Calculated properties

| Formula | System | Functional | Remark | Mean bond distance between the lanthanum atom and its first neighbours [Å] | Shortest La nearest-neighbor distance [Å] | Longest bond distance from La to its first coordination shell [Å] | off-site displacement of the lanthanum atom [Å] | Mean undoped-host bond length at the substitution site [Å] |
|---|---|---|---|---|---|---|---|---|
| hexagonal ZnO (P63mc) with La substituting for 6.25% of the Zn atoms (2.6×10²¹ cm⁻³) | periodic impurity array (q = 0), undoped r2SCAN latt. params., site sym. 3m | r2SCAN | not checked against measurements | 2.230 | 2.215 | 2.275 | 0.05 | 1.973 |